Computed values

| crystal | symmetry | system | experiment | theory | result |
|---|---|---|---|---|---|
| Ba<sub>2</sub>RuAgC | P4/mmm | - | - | r2SCAN meta-GGA | density 6.171 g/cm³; mean distance to the nearest neighbour 2.652 Å; lattice constant a 5.864 Å; lattice constant c 3.878 Å; mean distance from the Ru site to its 2 nearest neighbours 1.939 Å |
| CsCl-type CoSi | Pm-3m | ε<sub>biax</sub> = -1.5% in the (001) plane | unstrained CoSi (P213): density = 6.582 g/cm³ (X-ray) | r2SCAN meta-GGA | density 6.937 g/cm³; mean distance to the nearest neighbour 2.383 Å; shortest distance from Co to its first shell of neighbours 2.383 Å; longest distance from Co to its first shell of neighbours 2.383 Å |
| Ag2SrSnCl6 | R3 | - | - | r2SCAN meta-GGA | density 3.803 g/cm³; mean distance to the nearest neighbour 2.716 Å; lattice constant a 7.152 Å; lattice constant c 18.77 Å; mean distance from the Sr site to its 6 nearest neighbours 2.915 Å |
| Ga<sub>3</sub>Al<sub>3</sub>N<sub>2</sub>Sb<sub>4</sub> | P3m1 | - | - | r2SCAN meta-GGA | density 4.859 g/cm³; mean distance to the nearest neighbour 2.308 Å; lattice constant a 3.989 Å; lattice constant c 19.96 Å; mean distance from the N site to its 4 nearest neighbours 2.230 Å |
| Mg<sub>2</sub>AlIn<sub>3</sub>Se<sub>8</sub> | R-3m | - | - | r2SCAN meta-GGA | density 4.979 g/cm³; mean distance to the nearest neighbour 2.613 Å; lattice constant a 7.934 Å; lattice constant c 19.30 Å; mean distance from Al to its 6 nearest neighbours 2.610 Å; mean distance from In to its 6 nearest neighbours 2.744 Å |
| NbHf<sub>3</sub>C<sub>4</sub> | Pmmm | - | - | r2SCAN meta-GGA | density 11.57 g/cm³; mean distance to the nearest neighbour 2.287 Å; lattice constant a 3.251 Å; lattice constant b 4.588 Å; lattice constant c 6.509 Å; mean distance from the Hf site to its 6 nearest neighbours 2.304 Å |
| Nb4B2SnO | P-6m2 | - | - | r2SCAN meta-GGA | density 7.726 g/cm³; mean distance to the nearest neighbour 2.340 Å; lattice constant a 3.234 Å; lattice constant c 12.53 Å; mean distance from the O site to its 6 nearest neighbours 2.399 Å |
| Ga<sub>2</sub>TeSe<sub>2</sub> | Cm | - | - | r²SCAN+D3(BJ) | density 5.190 g/cm³; mean distance to the nearest neighbour 2.459 Å; lattice constant a 13.80 Å; lattice constant b 3.803 Å; lattice constant c 10.47 Å; β of the conventional cell 98.13 ° |
| ScTiSi | P4/nmm | - | - | r2SCAN meta-GGA | density 3.692 g/cm³; mean distance to the nearest neighbour 2.728 Å; lattice constant a 3.883 Å; lattice constant c 7.211 Å; mean distance from the Sc site to its 5 nearest neighbours 2.829 Å |
| LaTi<sub>2</sub>MgC | P4/mmm | - | - | r2SCAN meta-GGA | density 4.569 g/cm³; mean distance to the nearest neighbour 2.444 Å; lattice constant a 4.366 Å; lattice constant c 5.167 Å; mean distance from the Mg site to its 12 nearest neighbours 3.284 Å |
| InAl<sub>5</sub>P<sub>6</sub> | C222 | - | - | r2SCAN meta-GGA | density 2.828 g/cm³; mean distance to the nearest neighbour 2.386 Å; lattice constant a 5.547 Å; lattice constant b 16.63 Å; lattice constant c 5.546 Å; mean distance from the P site to its 4 nearest neighbours 2.403 Å |
| VPSe | Immm | - | - | DFT (PBEsol) | density 6.008 g/cm³; mean distance to the nearest neighbour 2.427 Å; lattice constant a 3.260 Å; lattice constant b 4.662 Å; lattice constant c 11.70 Å; mean distance from the V site to its 9 nearest neighbours 2.540 Å |
| PbMg4Te2Se3 | Cm | - | - | DFT (PBEsol) | density 4.328 g/cm³; mean distance to the nearest neighbour 2.639 Å; lattice constant a 22.00 Å; lattice constant b 4.423 Å; lattice constant c 6.411 Å; β of the conventional cell 101.5 ° |
| Ir<sub>2</sub>Al<sub>2</sub>Ge | P-3m1 | - | - | r2SCAN meta-GGA | density 10.89 g/cm³; mean distance to the nearest neighbour 2.501 Å; lattice constant a 4.153 Å; lattice constant c 5.215 Å; mean distance from the Ir site to its 11 nearest neighbours 2.675 Å |
| CaBiO2I | I4mm | - | - | HSE06 hybrid DFT | density 6.274 g/cm³; mean distance to the nearest neighbour 2.498 Å; lattice constant a 3.988 Å; lattice constant c 13.58 Å; mean distance from the Ca site to its 4 nearest neighbours 2.310 Å |
| CsNa<sub>2</sub>Bi | R-3m | - | - | HSE06 hybrid DFT | density 3.902 g/cm³; mean distance to the nearest neighbour 3.358 Å; lattice constant a 5.459 Å; lattice constant c 19.19 Å; mean distance from the Bi site to its 6 nearest neighbours 3.210 Å |
| ZrAuCuZn | F-43m | - | - | r2SCAN meta-GGA | density 10.61 g/cm³; mean distance to the nearest neighbour 2.767 Å; lattice constant a 6.391 Å; mean distance from the Zr site to its 8 nearest neighbours 2.767 Å |
| KZnSO<sub>4</sub>F | C2/c | - | - | HSE06 hybrid DFT | density 3.401 g/cm³; mean distance to the nearest neighbour 1.714 Å; lattice constant a 7.045 Å; lattice constant b 9.162 Å; lattice constant c 7.203 Å; β of the conventional cell 112.7 ° |
| W2C3 | P63/mmc | - | - | rVV10 | density 13.47 g/cm³; mean distance to the nearest neighbour 2.108 Å; lattice constant a 2.987 Å; lattice constant c 12.89 Å; mean distance from the C site to its first shell of neighbours 2.126 Å |
| HfNbN<sub>2</sub> | P6<sub>3</sub>/mmc | - | - | DFT (PBEsol) | density 11.38 g/cm³; mean distance to the nearest neighbour 2.217 Å; lattice constant a 3.062 Å; lattice constant c 10.76 Å; mean distance from the Nb site to its 6 nearest neighbours 2.213 Å |
| Ag<sub>4</sub>Zn<sub>2</sub>Al | Cmmm | - | - | r2SCAN meta-GGA | density 8.254 g/cm³; mean distance to the nearest neighbour 2.700 Å |
| RbKBaSnI<sub>6</sub> | R3 | - | - | r2SCAN meta-GGA | density 3.769 g/cm³; mean distance to the nearest neighbour 3.299 Å; lattice constant a 8.832 Å; lattice constant c 22.35 Å; mean distance from K to its 6 nearest neighbours 3.594 Å; mean distance from Rb to its 6 nearest neighbours 3.707 Å |
| NbNi<sub>2</sub> | Fd-3m | - | - | r2SCAN meta-GGA | density 9.154 g/cm³; mean distance to the nearest neighbour 2.517 Å; lattice constant a 6.733 Å; mean distance from the Ni site to its 6 nearest neighbours 2.380 Å |
| Zr<sub>4</sub>W | I4/m | - | - | r2SCAN meta-GGA | density 8.424 g/cm³; mean distance to the nearest neighbour 2.856 Å; lattice constant a 7.928 Å; lattice constant c 3.442 Å; mean distance from the Zr site to its 14 nearest neighbours 3.267 Å |